Calculated properties

MgBaSi in Pnma, orthorhombic, neutral Si-site vacancy, 24-atom cell, chemical potentials of the pure elements
functional: r2SCAN
formation energy E_f: 2.16 eV

MgCs2I4 in I4/mmm, tetragonal, neutral I-site vacancy (next to 2 Mg), 35-atom cell, chemical potentials of the pure elements
functional: PET-OMat-S (machine-learned potential)
formation energy E_f: 2.02 eV

PdCaO3 in Cmcm, orthorhombic, neutral antisite Pd on the Ca sublattice, 30-atom cell, chemical potentials of the pure elements
functional: PBEsol
formation energy E_f: 6.99 eV

Sn2Si6C5Ge3 in Pm, monoclinic, neutral Si-site vacancy (site 3 of 6), 32-atom cell, chemical potentials of the pure elements
functional: PET-MAD-S 1.6 (machine-learned potential)
formation energy E_f: -1.33 eV

SnPt2MgSr in I-4m2, tetragonal, neutral Pt-site vacancy, 25-atom cell, chemical potentials of the pure elements
functional: PET-OMat-S (machine-learned potential)
formation energy E_f: 2.01 eV

Y3AsTe2 in P-3m1, trigonal, neutral As-site vacancy, 54-atom cell, chemical potentials of the pure elements
functional: WC
remark: doubtful: it includes the strain energy of another functional's geometry
formation energy E_f: 4.34 eV

MoW4Ta in P21/m, monoclinic, neutral antisite W on the Ta sublattice, 24-atom cell, chemical potentials of the pure elements
functional: PBEsol
formation energy E_f: 0.41 eV

Mg3IrZn8 in P3m1, neutral Zn-on-Mg antisite (next to 3 Ir, 1 Mg and 12 Zn), 36-atom cell, from the pure elements
functional: r2SCAN+SOC
remark: doubtful: it includes the strain energy of another functional's geometry
formation energy E_f: 0.90 eV

CdS in P1, triclinic, neutral Cd-site vacancy (site 6 of 6), 36-atom supercell, Cd-rich conditions
functional: PET-OMAD-S (machine-learned potential)
formation energy E_f: 3.94 eV

MoCaSr2N4 in Pmn21, orthorhombic, neutral antisite Ca on the Sr sublattice, 32-atom cell, chemical potentials of the pure elements
functional: LDA
remark: doubtful: it includes the strain energy of another functional's geometry
formation energy E_f: -0.19 eV

SnY2N in R-3m, rhombohedral, neutral Sn-site vacancy, 28-atom cell, chemical potentials of the pure elements
functional: PBEsol
formation energy E_f: 2.32 eV

SnIrCa in P31m, trigonal, neutral Ir-site vacancy (next to 6 Ca and 3 Sn), 27-atom cell, chemical potentials of the pure elements
functional: PET-OMat-S (machine-learned potential)
formation energy E_f: 0.49 eV